Computed values

Task: estimate the HSE06 result for a Cu substitutional on Ti in tetragonal strontium titanium trioxide (I4/mcm) (charge -1, spin 1, about C1 symmetry, nucleus: Ti with 6 O at 1.91 to 2.01 Å, 3.9 Å from the atom with the most spin, mean of 3 alike) (remark: hardly checked against measurements for such a metal; some of the distortion may be the host's own).
Answer: isotropic part of the ⁴⁷Ti hyperfine tensor -4.33 MHz and titanium-47 axial hyperfine parameter b, defined by A∥ = a + 2b -0.91 MHz

Task: estimate the PBEsol on HSE06 geometries result for the vacancy-P pair (V_O–P_Si) in alpha-quartz silicon(IV) oxide (charge 0, spin 1/2, about C1 symmetry, nucleus: O with 1 P at 1.60 Å and 1 Si at 1.63 Å, 3.43 Å from the atom with the most spin).
Answer: isotropic ¹⁷O hyperfine constant A_iso 1.58 MHz, anisotropic ¹⁷O hyperfine coupling constant b (A∥ = a + 2b) -3.58 MHz, quadrupolar coupling constant χ of oxygen-17 -7.22 MHz and spin-up minus spin-down electron count in the atom's Voronoi cell 0.025 electrons

Task: estimate the r2SCAN+rVV10 result for the band of the Si-Si stretch of SiH2 bonded to two Si (mixed with the Si-Si stretch of SiH3 bonded to Si; motion of the slab's own bonds; one mode per cell) at the reacting site after the step Si2H6(g) → Si2H5* + H* (at two bonded surface atoms (bare Si and bare Si)) on H/Si(110) (H-capped everywhere but the reacting site) (simulation cell of 1.3 nm²) (remark: the product may have lower forms).
Answer: harmonic frequency ω 487 cm^-1 and harmonic frequency with H replaced by D 466 cm^-1

Q: What does r2SCAN+rVV10 give for a free-standing (101) film of 6 cation layers cut from rutile (P42/mnm) TiO2 (2×1 cell, with 2 NH3 taken up on each face per 50 Å² cell) (remark: not checked against measurements; sensitive to the arrangement of H; the k-mesh can miss a band edge)?
A: The mean ionization potential (IP) of the top and bottom surfaces is 4.74 eV, the electron affinity averaged over both surfaces is 2.30 eV and the theoretical electronic band gap (counting any surface states) is 2.44 eV.

Task: estimate the LAK on r2SCAN geometries result for a Zn atom (bonded to 5 O and 1 H; to 5 O without the defect; 1.82 Å from the defect) at interstitial H (charge -1; as H on metal; nearest metals Zn at 1.6 Å, Zn at 1.8 Å, Ga at 3.0 Å, Zn at 3.4 Å and Zn at 3.4 Å) in amorphous phase of InGaZnO₄ (3 K/ps quench) (remark: such values missed their lab check; a learned potential made the glass; usually not the lowest form at this charge; includes a lasting rearrangement of the glass).
Answer: zinc-67 quadrupolar coupling C_Q 11.7 MHz

Task: estimate the LAK on r2SCAN geometries result for an O atom (neighbours Ga at 1.84 Å (which has 4 O), Ga at 1.88 Å (4 O), Ga at 2.04 Å (4 O); 2.99 Å from the defect) at an O vacancy holding one H (charge 0; as H on metal; the missing O was bonded to 3 Ga; nearest metals Ga at 1.8 Å, Ga at 1.9 Å, Ga at 2.1 Å, Ga at 3.1 Å and Ga at 3.3 Å) in amorphous Ga2O3 (remark: not checked against measurements; a learned potential made the glass; this form is never the stable one in HSE06).
Answer: ¹⁷O Fermi contact term -141 MHz, oxygen-17 principal hyperfine parameter A of smallest magnitude -127 MHz, ¹⁷O hyperfine coupling Ayy (intermediate-magnitude principal value) -128 MHz and ¹⁷O HFC tensor principal value of greatest magnitude -169 MHz

Q: What does RPBE ΔSCF on r2SCAN+rVV10 geometries give for an O atom (in MoO2; bonded to Mo, and to 2 Mo of the surface) of the adsorbed product of the step MoO2Cl* → MoO2* + Cl* (earlier: MoO2Cl2 dissociates at its bond to Cl) on clean Mo(110) (areal coverage of 0.89 per square nanometer) (remark: not checked against measurements; the product may have lower forms)?
A: The O 1s binding energy plus the adsorbate-free surface's work function minus the 1s binding energy of O bonded to Mo in gaseous MoO₂Cl₂ is -3.51 eV.

Task: estimate the RPBE//r2SCAN+rVV10 result for the reaction PH3(g) + H* → PH2* + H2(g) (exchange with a surface group; the two bonds swap partners) at a surface Si atom on hydrogen-covered silicon (001)-2×1 surface with a single subsurface carbon atom immediately under the reacting site (surface supercell of 2.36 nm²) (remark: not checked against measurements).
Answer: E_ads before reaction (negative = bound) 0.14 eV, overall reaction energy, from separated reactants to separated products 0.05 eV, E(adsorbed products) − E(separated reactants), before desorption 0.06 eV and desorption energy of the gas-phase product -0.01 eV

Q: What does B3LYP-D4/C-PCM give for the second intermediate in the aqueous cleavage of the Si-O bond of SiF2-O in the ring SiF2O(SiH2O)3 (a cluster model of SiO2) by water (helped by H3PO4) (3 further explicit waters, etchant at 1 mol/L, associative path; at this point: adduct)?
A: The Si–O(leaving group) distance is 1.684 Å.

Q: What does PBE0-D3(BJ)//ωB97X-D3(BJ) give for the Cl-loss channel forming PO⁻ in DEA to gaseous POCl (remark: not checked against measurements)?
A: The thermodynamic energy threshold E_thr at 0 K is 2.55 eV.

Task: estimate the HSE06 on r2SCAN+rVV10 geometries result for vacancy-compensated Sc-doped Pca2₁ HfO₂, Sc on 18.8% of cation sites and vacancies on 4.69% of O sites (fully relaxed, single Hf₂₆Sc₆O₆₁ SQS) (remark: not checked against measurements; the polar phase is strongly distorted; a more distorted form of the stress-free polar phase is lower).
Answer: theoretical electronic band gap (counting any defect levels) 5.47 eV

Q: What does r²SCAN give for an O atom (bonded to 2 In and 1 Zn; 2.66 Å from the defect) at interstitial H (charge -1; as H on metal; nearest metals Zn at 1.7 Å, In at 1.9 Å, Zn at 2.3 Å, Zn at 2.9 Å and Ga at 3.1 Å) in amorphous oxide with a metal composition of In:Ga:Zn = 1:1:2 (remark: such values missed their lab check; a learned potential made the glass; usually not the lowest form at this charge; includes a lasting rearrangement of the glass)?
A: The ¹⁷O NMR quadrupolar coupling parameter C_Q is 4.46 MHz and the EFG asymmetry parameter η is 0.36.